DFT results

## solid-state Nb2Cl10, C2/m molecular crystal with 3 formula units in the primitive unit cell
rev-vdW-DF2 results
average niobium–chlorine bond length: 2.385 angstrom
shortest nonbonded Cl...Cl distance between molecules: 3.55 angstrom
smallest intermolecular Nb–Cl separation: 4.27 angstrom